r2SCAN predicts that the Sm-Mg-In compound SmMgIn in P-62m, #189 has a plasma frequency of 1.50 eV, a r.m.s. Fermi speed of 4.30 ×10⁵ m/s, a ρ·λ of 101 ×10⁻¹⁶ Ω m², an ωp,min of 1.09 eV, a plasma frequency along the direction where it is highest of 2.08 eV and a ρλ product along the best axis of 54.4 ×10⁻¹⁶ Ω m².

r2SCAN+U gives Eu2ScMoO6 in P21/c an avg. Bader vol. (Eu) of 16.0 Å³, an avg. Bader vol. (Sc) of 8.1 Å³, an avg. Bader vol. (Mo) of 10.3 Å³ and an avg. Bader vol. (O) of 12.9 Å³.

r2SCAN+rVV10 predicts that UICl2 in Cmcm, #63 has an effective electron mass in the a direction of 1.0 m₀, an electron m* (∥ b) of 1.3 m₀ and an electron effective mass along the c axis of 1.8 m₀.

r2SCAN gives ScTi4Fe5 in P4/mmm an avg. Bader vol. (Sc) of 10.2 Å³, an avg. Bader vol. (Ti) of 9.5 Å³ and an avg. Bader vol. (Fe) of 16.5 Å³.